## monoclinic HfO$_2$ (P2$_1$/c), magnesium–hydrogen complex (Mg$_{Hf}$–H$_{i}$), N↑ − N↓ equivalent to 1 μB at q = 0 and 0 μB at q = -1
DD-r2SCAN + one-dimensional multiphonon theory with HSE06 coupling results
remark: one charge is never the lowest (negative U); the host also self-traps holes; from an extrapolated curve; near or past the s-wave limit, so it only shows fast capture; such values missed their lab check badly, and real capture can be far faster
direct multiphonon capture cross-section at 300 K (hole capture at charge -1): 6.2e-13 cm²

## transition state of the gas-phase ligand exchange Ti(CH3)2Cp2 + AlCl3 → Ti(CH3)Cp2Cl + Al(CH3)Cl2, singlet pathway
ωB97X-D3(BJ) results
Ti-C distance (breaking bond): 2.79 Å
Ti-C Mayer bond order (breaking bond): 0.30
Al-Cl distance (breaking bond): 2.21 Å
Al-Cl Mayer bond order (breaking bond): 0.81
Ti-Cl distance (forming bond): 3.18 Å
Ti-Cl Mayer bond order (forming bond): 0.27